First-principles data

## CuP₄N₇ in Pmn2₁
r2SCAN results
ΔEf: -0.35 eV/atom

## ZrCo₃B₂ in P6/mmm
r2SCAN results
ΔEf: -0.47 eV/atom